Computed values

When TiTaGe [P6̄2m, No. 189] is calculated with PBEsol, the shear modulus (Hill average) is 87.86 GPa, the Young's modulus (Hill average) is 227.1 GPa, the elastic constant C11 is 290.4 GPa, the elastic constant C12 is 119.3 GPa, the elastic constant C13 is 141.8 GPa and the elastic constant C33 is 255.0 GPa.
When Sn₂Al₃RuY₃ [P6̄2m, No. 189] is calculated with r²SCAN+rVV10 (remark: doubtful: it includes the strain energy of another functional's geometry), the energy of formation is -0.77 eV per atom.
We ran PET-OMat-S (machine-learned potential) on Mg₆GeO₈ [Fm3̄m, No. 225] and found that its shear modulus (Hill average) is 96.43 GPa, its Young's modulus (Hill average) is 233.5 GPa, its elastic constant C11 is 234.9 GPa, its elastic constant C12 is 84.40 GPa, its elastic constant C44 is 113.8 GPa and its Poisson's ratio (Hill average) is 0.211.
We ran HSE06 on Re₃Si₄ [I4/mmm, No. 139] (16 GPa) (remark: without LO-TO splitting) and found that its top optical phonon is 476 cm⁻¹.